First-principles data

According to BEEF-vdW, a Zr2TiGa2(100) slab (space group P4/mbm) (10.5 Å film) has an electron work function of 3.96 eV.
At the HSE06 level, Ga substituting for In (site 4 of 6) in In8P5As3 (space group Cm) (6.25% Ga) shows a lattice constant a of 11.88 Å, a b lattice parameter of 8.415 Å, a unit-cell edge length c of 10.31 Å, an average distance from the dopant site to its 4 nearest neighbors of 2.421 Å and a volume change per atom of -1.429 %.
At the HSE06 level, the (101) surface of MoPt (space group P4/mmm) (4.5 Å film) (remark: doubtful) shows a near-Fermi-level density of states (DOS, window half-width ≈ 0.2 eV) of 0.861 states/eV per atom.
According to LDA, the (11-20) surface of TlCrVI6 (space group P312) (14.2 Å film) has a maximum spin magnetic moment on a single atom of 3.491 Bohr magnetons.